Computed values

NbPd3(001) [I4/mmm] on top of ZnGa2O4(100) [Fd-3m] by r2SCAN+rVV10 -> interface dipole -0.40 eV
vertical SnS/PdSe2 heterostructure of monolayers by r2SCAN+rVV10 -> interface dipole -0.235 eV
TaN(11-20) [P-62m] on top of HfSiO4(110) [I4_1/amd] by r2SCAN+rVV10 -> interface dipole -0.24 eV
ZrSi2(010) [Cmcm] on top of Zr3GeO8(001) [I-42m] by r2SCAN+rVV10 -> interface dipole 1.15 eV
NbAs(001) [I4_1md] on top of Zr3GeO8(001) [I-42m] by r2SCAN+rVV10 -> interface dipole 0.00 eV
vertical MoSeTe/BiClTe heterostructure of monolayers by r2SCAN+rVV10 -> interface dipole -0.035 eV
P63/mmc SrAgP(0001) on Fm-3m Xe(111) by r2SCAN+rVV10 -> interface dipole 0.92 eV
AlInP2(001) [P-4m2] [zincblende (100)] on top of MgGeP2(001) [I-42d], lattice match 2 by r2SCAN+rVV10 -> interface dipole 0.48 eV
YIr2(111) [Fd-3m] on top of MgF2(101) [P4_2/mnm] by r2SCAN+rVV10 -> interface dipole 0.57 eV
SnS2 on BiTeI by r2SCAN+rVV10 -> interface dipole 0.037 eV
vertical GeS/WSi2N4 heterostructure of monolayers by r2SCAN+rVV10 -> interface dipole 0.218 eV
MoTe2(0001) [P6_3/mmc] on top of BAs(111)B [F-43m] by r2SCAN+rVV10 -> interface dipole -0.85 eV
Ta2N(11-2-1) [P-31m] on top of GeTe(11-20) [R3m] by r2SCAN+rVV10 -> interface dipole -0.13 eV
P41212 TeO2(101) on P-4m2 HgCdTe2(001) [zincblende (100)] by r2SCAN+rVV10 -> interface dipole -0.01 eV
Pa-3 PdSb2(111) on Fm-3m Mg2Sn(111) by r2SCAN+rVV10 -> interface dipole 1.24 eV
I-42m Cu2HgSiTe4(110) on Pna21 BiInO3(010) by r2SCAN+rVV10 -> interface dipole 0.16 eV